{"compound": "gallium(III) telluride (Ga₂Te₃)", "space_group": "Cc", "system": "(021) surface", "method": "r²SCAN+rVV10", "surface energy σ [J/m^2]": 0.49}
{"compound": "LuY₄Co₄Al₃ intermetallic", "space_group": "Pm", "system": "(101) surface", "method": "DFT-r2SCAN", "surface energy σ [J/m^2]": 1.13}
{"compound": "η-MgZn₂ (101̄2) surface", "method": "DFT-r2SCAN", "surface energy σ [J/m^2]": 1.01}
{"compound": "silver scandium tin telluride Ag₄ScSn₃Te₈", "space_group": "R3̄m", "system": "(0001) surface", "method": "DFT-r2SCAN", "surface energy σ [J/m^2]": 0.33}
{"compound": "Fe2RhAl2", "space_group": "I4/mmm", "system": "(107) surface", "method": "DFT-r2SCAN", "surface energy σ [J/m^2]": 2.19}
{"compound": "ErPt2Al3", "space_group": "P6/mmm", "system": "(21-31) surface", "method": "DFT-r2SCAN", "surface energy σ [J/m^2]": 1.63}
{"compound": "NbV₃Re₄ intermetallic", "space_group": "I4/mmm", "system": "(213) surface", "method": "DFT-r2SCAN", "surface energy σ [J/m^2]": 3.62}
{"compound": "ZnIn₁₀Al₈SiP₂₀ (100) surface", "space_group": "P1", "method": "r²SCAN+rVV10", "remark": "may be polar", "surface energy σ [J/m^2]": 1.19}
{"compound": "scandium hafnium zirconium germanide Sc₂Hf₂ZrGe₃", "space_group": "Cmcm", "system": "(011) surface", "method": "DFT-r2SCAN", "surface energy σ [J/m^2]": 1.61}
{"compound": "UO3", "space_group": "Pm-3m", "system": "(210) surface", "method": "DFT-r2SCAN", "surface energy σ [J/m^2]": 0.71}
{"compound": "sodium molybdenum selenide Na₂Mo₃Se₄", "space_group": "P1̄", "system": "(001) surface", "method": "DFT-r2SCAN", "surface energy σ [J/m^2]": 0.36}
{"compound": "Ho2Ni12As7", "space_group": "P-6", "system": "(10-10) surface, no spin", "method": "DFT-r2SCAN", "surface energy σ [J/m^2]": 1.08}
{"compound": "tungsten aluminum silicide W₃Al₂Si₄", "space_group": "C2", "system": "(201̄) surface", "method": "DFT-r2SCAN", "surface energy σ [J/m^2]": 2.25}
{"compound": "Hg₁₀GeTcSe₄S₈ (011) surface", "space_group": "P1", "method": "r²SCAN+rVV10", "remark": "perhaps lowered by a distortion", "surface energy σ [J/m^2]": 0.28}
{"compound": "calcium titanium nitride CaTiN₂", "space_group": "Pmmn", "system": "(101) surface", "method": "DFT-r2SCAN", "surface energy σ [J/m^2]": 1.28}
{"compound": "pyrochlore Y2Hf2O7", "space_group": "Fd-3m", "system": "(331) surface, another cut", "method": "DFT-r2SCAN", "surface energy σ [J/m^2]": 1.30}
{"compound": "Mg3ZnO4", "space_group": "P4/mmm", "system": "(001) surface", "method": "DFT-r2SCAN", "surface energy σ [J/m^2]": 0.98}
{"compound": "Nb₂₄As₁₇S₁₀ (001) surface", "space_group": "Cm", "method": "DFT-r2SCAN", "surface energy σ [J/m^2]": 1.16}
{"compound": "Nb₆Ni₁₆Ge₃As₄ (123̄2) surface", "space_group": "R3̄m", "system": "spin-paired calculation", "method": "DFT-r2SCAN", "surface energy σ [J/m^2]": 1.89}
{"compound": "pyrochlore lanthanum stannate (331) surface", "method": "DFT-r2SCAN", "remark": "may be polar", "surface energy σ [J/m^2]": 1.42}
{"compound": "AlV3O9", "space_group": "C2/c", "system": "(100) surface", "method": "DFT-r2SCAN", "surface energy σ [J/m^2]": 0.71}
{"compound": "silver copper aluminum oxide AgCuAl₂O₄", "space_group": "R3̄m", "system": "(101̄7) surface", "method": "r²SCAN+rVV10", "surface energy σ [J/m^2]": 1.48}
{"compound": "Mn₂Au₂OS₃ (101̄0) surface", "space_group": "P3m1", "method": "DFT-r2SCAN", "surface energy σ [J/m^2]": 0.31}
{"compound": "Cs2NaGdHF5", "space_group": "I4mm", "system": "(112) surface", "method": "DFT-r2SCAN", "surface energy σ [J/m^2]": 0.36}